Simulation summary

compound & space group & case & functional & result \\
\hline
Mg6PtIn2 & P31m & Cd substituting for In, 1 in 12 & DFT-HSE06 & DOS within ~0.4 eV of EF 0.309 states/eV per atom \\
RhSr3C3P2N & Pm & - & CAM-B3LYP & mean atomic volume 22.2 Å^3/atom \\